First-principles data

Formula & Space group & Functional & Spin Hall conductivity (HSE06) [ħ/e S/cm] & HSE06 intrinsic SHC for a spin current polarized along its flow direction [ħ/e S/cm] \\
\hline
Hf4TiC5 & #87 & HSE06, intrinsic part, bands filled at 300 K & -360 & 22 \\